When a zero-bias junction of FE ZrO₂(001) (Pca2_1) with V-terminated VN(111) on both sides (8 cation planes thick, rock-salt VN strained to fit the film, abrupt single-domain model, polarization counted from cubic fluorite, at the interface that the polarization points away from) is calculated with r²SCAN+rVV10 (remark: not checked against measurements; the electrode is strained by up to 5.0%), the d(outermost film cations–first electrode plane) is 2.76 Å, the Δz_buckling (first electrode layer) is 0.20 Å, the Bader charge per unit area of the electrode half nearer the interface is 4.58 e/nm², the average net charge on the film's outermost oxygen atoms from Bader analysis is -1.35 e and the maximum height of the film's O atoms above its outermost cation plane is 1.73 Å.
We ran r2SCAN on an added N atom (bonded to 2 Ti at 1.87 to 1.94 Å and 1 Hf at 1.99 Å; 1.7 Å into the monoclinic HfO2(010) from the electrode's outer plane) at interstitial N (1.7 Å into the monoclinic HfO2(010) from the electrode's outer plane) in a stack of stack of HfO₂ (monoclinic, (010) orientation) between TiN(001) electrodes with its oxygen content raised by 3.7 atoms/nm² (remark: one small model of the interface; includes a wider rearrangement of the stack) and found that its Bader charge on N in the ground state is -1.36 e and its occupancy gain of the atom carrying the core hole (states within about ±1 eV of E_F) is 0.00.